Calculated properties

With r2SCAN meta-GGA, we obtain for Nb14VPt (space group #123) a Nb–V nearest-neighbor distance of 2.81 Å, a distance between nearest niobium atoms of 2.82 Å and a Nb–Pt nearest-neighbor distance of 2.84 Å.

Calculations on SrRuIrP2 (space group #119) with r2SCAN meta-GGA yield an Ir–P nearest-neighbor distance of 2.33 Å, a Ru–P nearest-neighbor distance of 2.33 Å and a Sr–P nearest-neighbor distance of 3.31 Å.

With r2SCAN meta-GGA, we obtain for YPd9Au2 (space group P4/mmm) a Pd–Au nearest-neighbor distance of 2.79 Å, a distance between nearest palladium atoms of 2.80 Å and an Y–Pd nearest-neighbor distance of 2.84 Å.

With r2SCAN meta-GGA, we obtain for Sr2FeScAsO3 (space group #129) a Sc–O nearest-neighbor distance of 1.98 Å, a Sr–O nearest-neighbor distance of 2.40 Å and a Fe–As nearest-neighbor distance of 2.46 Å.

With r²SCAN+U+rVV10, we obtain for MoHC2O3Cl6 (space group #2) a H–O nearest-neighbor distance of 0.99 Å, a C–O nearest-neighbor distance of 1.22 Å, a distance between nearest carbon atoms of 1.54 Å, a Mo–O nearest-neighbor distance of 1.65 Å, a C–Cl nearest-neighbor distance of 1.76 Å and a H–Cl nearest-neighbor distance of 2.16 Å.

Calculations on Sr9Sn3N2 (space group #164) with r2SCAN meta-GGA yield a Sr–N nearest-neighbor distance of 2.47 Å and a Sr–Sn nearest-neighbor distance of 3.70 Å.

Calculations on TiTaW14 (space group #65) with r2SCAN meta-GGA yield a distance between nearest tungsten atoms of 2.72 Å, a Ta–W nearest-neighbor distance of 2.75 Å and a Ti–W nearest-neighbor distance of 2.75 Å.

With r²SCAN+U+rVV10, we obtain for NiBrF2 (space group #166) a Ni–F nearest-neighbor distance of 2.01 Å and a distance between nearest bromine atoms of 3.03 Å.

Calculations on Cu3MoS4 (space group P-43m) with r2SCAN meta-GGA yield a Mo–S nearest-neighbor distance of 2.28 Å and a Cu–S nearest-neighbor distance of 2.34 Å.

Calculations on Mg2Mn3O8 (space group #186) with r²SCAN+U yield a Mn–O nearest-neighbor distance of 1.86 Å and a Mg–O nearest-neighbor distance of 1.92 Å.

Calculations on Rb5I4Br (space group I4/mmm) with r²SCAN+rVV10 yield a Rb–Br nearest-neighbor distance of 3.46 Å and a Rb–I nearest-neighbor distance of 3.58 Å.

With r2SCAN meta-GGA, we obtain for V3C2 (space group #63) a V–C nearest-neighbor distance of 1.96 Å.

With r²SCAN+U, we obtain for Ca2CuO2Cl2 (space group I4/mmm) a Cu–O nearest-neighbor distance of 1.93 Å, a Ca–O nearest-neighbor distance of 2.48 Å and a Cu–Cl nearest-neighbor distance of 2.74 Å.

Calculations on Ca2PdCu (space group P21/m) with r2SCAN meta-GGA yield a Pd–Cu nearest-neighbor distance of 2.56 Å and a Ca–Cu nearest-neighbor distance of 3.01 Å.

Calculations on tetragonal CsPb2Br5 with r²SCAN+rVV10 yield a Pb–Br nearest-neighbor distance of 2.93 Å and a Cs–Br nearest-neighbor distance of 3.67 Å.

Calculations on BaCaLa2Ni (space group #123) with r2SCAN meta-GGA yield a La–Ni nearest-neighbor distance of 2.79 Å, a Ca–Ni nearest-neighbor distance of 3.01 Å and a Ba–Ca nearest-neighbor distance of 3.95 Å.

Calculations on Cs3Ga2S4 (space group C2/c) with r²SCAN+rVV10 yield a Ga–S nearest-neighbor distance of 2.34 Å and a Cs–S nearest-neighbor distance of 3.34 Å.

With r²SCAN+U, we obtain for Cs3Sr2UO6 (space group #12) a U–O nearest-neighbor distance of 2.19 Å, a Sr–O nearest-neighbor distance of 2.57 Å and a Cs–O nearest-neighbor distance of 3.01 Å.

With r²SCAN+rVV10, we obtain for La5P4S (space group I4/mmm) a La–P nearest-neighbor distance of 2.94 Å and a La–S nearest-neighbor distance of 3.01 Å.

Calculations on Cu2HfIn (space group #225) with r2SCAN meta-GGA yield a Cu–Hf nearest-neighbor distance of 2.75 Å and a Cu–In nearest-neighbor distance of 2.75 Å.

Calculations on Ti2RhPtCu2Al2 (space group #115) with r2SCAN meta-GGA yield a Cu–Al nearest-neighbor distance of 2.62 Å, a Rh–Al nearest-neighbor distance of 2.62 Å, a Ti–Cu nearest-neighbor distance of 2.62 Å, a Ti–Rh nearest-neighbor distance of 2.62 Å and a Pt–Al nearest-neighbor distance of 2.64 Å.

With r²SCAN+rVV10, we obtain for TlAg2InBr6 (space group #146) an In–Br nearest-neighbor distance of 2.70 Å, an Ag–Br nearest-neighbor distance of 2.82 Å and a Tl–Br nearest-neighbor distance of 3.16 Å.

Calculations on NiPd4In5 (space group #123) with r2SCAN meta-GGA yield a Ni–In nearest-neighbor distance of 2.73 Å and a Pd–In nearest-neighbor distance of 2.82 Å.

Calculations on Ba2SeF2 (space group #139) with r²SCAN+rVV10 yield a Ba–F nearest-neighbor distance of 2.62 Å and a Ba–Se nearest-neighbor distance of 3.49 Å.